First-principles data

Crystal, Symmetry, Method, Enthalpy of formation [eV/atom], experiment
PbO, Pmn2_1, r2SCAN+rVV10, -1.24, "PbO (red, P4/nmm): formation enthalpy -52.4 kcal/mol (298 K)"
CoNiPt2, P4/mmm, r2SCAN+rVV10, -0.14, -
K2NaSbS3, Cc, DFT (r2SCAN), -1.10, -
V3Li5O8, F222, DFT (r2SCAN), -2.52, -
CoOHCl, P6_3mc, r2SCAN+rVV10, -1.10, -
BiPbRh4Sb2, Pm, DFT (r2SCAN), -0.37, -
Th3N4, R-3m, DFT-PBEsol, -1.68, formation enthalpy -1315 kJ/mol (298 K)
Cs2NiPO5H, P2_1, DFT (r2SCAN), -1.92, -